{"formula": "YbMgS2", "sg": "P3m1", "xc": "r²SCAN", "total magnetic moment per atom [μ_B/atom]": 0.00}
{"formula": "LuCuAl", "sg": "P-62m", "xc": "r²SCAN", "Drude plasma frequency calculated with r2SCAN [eV]": 4.46, "electrical resistivity of a square nanowire 8 nm wide at 300 K (r2SCAN) [micro-ohm cm]": 26.4, "phonon-limited resistivity at 77 K from the Ziman formula (r2SCAN) [micro-ohm cm]": 3.71, "phonon-limited (1/ρ)(dρ/dT) at T = 300 K [% per K]": 0.36, "Drude relaxation time at 300 K (r2SCAN) [fs]": 11.1, "ratio of the largest to the smallest principal resistivity calculated with r2SCAN": 1.34}